When melt-quenched amorphous As₄₂Ge₂₃Te₃₅ is calculated with r²SCAN+rVV10 (remark: a learned potential made the glass), the mass density is 5.163 g/cm³, the E is 25.711 GPa, the mean number of nearest neighbours is 2.903, the average bond distance is 2.570 Å and the per-atom formation energy is 0.087 eV per atom.